Calculated properties

PBE predicts that thortveitite-type Mg2As2O7 (space group C2/m) has a shortest interatomic distance of 1.705 angstrom.
PBE gives TiO₂-B a shortest interatomic distance of 1.777 angstrom.
PBEsol predicts that monoclinic FeCoSi₂ (space group No. 4) has a shortest interatomic distance of 2.274 angstrom.
PBEsol gives Li2GaAlO4 (space group C2/m) a shortest interatomic distance of 1.929 angstrom.
PBE gives monoclinic Ru₂Ir (space group No. 12) a shortest interatomic distance of 2.628 angstrom.
PBEsol predicts that monoclinic AlTaO₄ (space group No. 15) has a shortest interatomic distance of 1.823 angstrom.
LDA gives monoclinic Hf₂Ta₃ (space group No. 12) a shortest interatomic distance of 2.775 angstrom.
PBEsol gives monoclinic RbBSe₃ (space group No. 14) a shortest interatomic distance of 2.038 angstrom.
PBE gives monoclinic TaAs₂ (space group No. 12) a shortest interatomic distance of 2.469 angstrom.
PBEsol gives monoclinic WAs₂ (space group No. 12) a shortest interatomic distance of 2.437 angstrom.
PBEsol predicts that monoclinic MgCd₂HgSe₄ (space group No. 8) has a shortest interatomic distance of 2.568 angstrom.
r²SCAN gives cubic NaBiF₆(001) (space group No. 225) (4.3 Å film) (remark: doubtful) a shortest interatomic distance of 1.982 angstrom.
PBEsol predicts that monoclinic Ta₂WMo₂ (space group No. 12) has a shortest interatomic distance of 2.728 angstrom.
r²SCAN gives monoclinic ordered TiSi₀.₅Ge₀.₅ (space group No. 12) a shortest interatomic distance of 2.587 angstrom.
PBE gives monoclinic Y₂AlSnGe₂ (space group No. 12) a shortest interatomic distance of 2.781 angstrom.
PBEsol predicts that monoclinic SrSO₃ (space group No. 11) has a shortest interatomic distance of 1.542 angstrom.
PBEsol predicts that monoclinic PbGeO₃ (space group No. 12) has a shortest interatomic distance of 1.834 angstrom.
PBEsol predicts that Zn5S4Se (space group Cm) has a shortest interatomic distance of 2.317 angstrom.
PBEsol gives MoP4 (space group C2/c) a shortest interatomic distance of 2.195 angstrom.
PBE predicts that monoclinic CaV₂O₆ (space group No. 12) has a shortest interatomic distance of 1.640 angstrom.
r²SCAN gives monoclinic CsAg₃S₂ (space group No. 12) a shortest interatomic distance of 2.461 angstrom.
PBEsol predicts that monoclinic MgZn₃S₃Se (space group No. 8) has a shortest interatomic distance of 2.310 angstrom.
PBE gives monoclinic La₄S₅O (space group No. 8) a shortest interatomic distance of 2.228 angstrom.
PBE predicts that monoclinic Ta₅NbC₆ (space group No. 12) has a shortest interatomic distance of 2.220 angstrom.